First-principles data

Ge6SSe2Te3 (space group C2); GGA-PBE; E_f: -0.1 eV/atom